First-principles data

perovskite (CaTiO3)_8 cell with 1 H inserted interstitially and In occupying 1 of the Ti positions, lowest-energy configuration found, zero stress, space group P1, pseudocubic axes with a ≤ b ≤ c by PBEsol on r2SCAN+rVV10 geometries (remark: not checked against measurements) -> mean Born effective charge of Ca along a 2.49 e, mean Born effective charge of Ca along b 2.42 e, mean Born effective charge of Ca along c 2.42 e, mean Born effective charge of Ti along a 6.25 e, mean Born effective charge of Ti along b 6.10 e, mean Born effective charge of Ti along c 6.02 e